First-principles data

Within r2SCAN ΔSCF, Sn on Si's site next to interstitial Na in alpha-quartz SiO2 in P3221 (charge +1, atom: Na with 6 O at 2.19 to 2.47 Å and 1 Si at 2.79 Å, part of the defect) (remark: such values missed their lab check, which had only other elements) is found to have a Na 1s XPS chemical shift vs. interstitial Na (q = +1) of -0.12 eV, an initial-state term of ΔE_B(Na 1s) (reference: interstitial Na, defect charge +1) of -0.08 eV and a final-state contribution to the Na 1s core-level shift relative to interstitial Na in charge state +1 of -0.04 eV.